Simulation summary

ordered Cd0.5Hg0.5BeS2 (P3m1), +1.5% uniaxial strain along [0001], other dimensions held / HSE06@PBE / calculated bandgap 1.75 eV
ordered Sn0.25Ge0.25Si0.5O2 (Immm), +2% uniaxial strain along [100], other dimensions held / CHGNet 0.3.0 (machine-learned potential) / strain energy E_s 5.682 meV atom⁻¹ / uniaxial stress (tension positive) 9.182 GPa
Ni3Sn2Sb2 (C2/m), -2% biaxial strain in the (100) plane / DFT (PBEsol) / unit-cell parameter a 12.28 angstrom / length of lattice vector b 3.938 angstrom / length of lattice vector c 5.203 angstrom / mass density 8.930 g/cm³ / average distance from each atom to its closest neighbor 2.550 angstrom / shortest Sb–neighbor distance in the first coordination shell 2.572 angstrom
ordered Ga0.5Sc0.5N (P3m1) / MACE-MPA-0 (machine-learned potential) / formation energy -1.06 eV per atom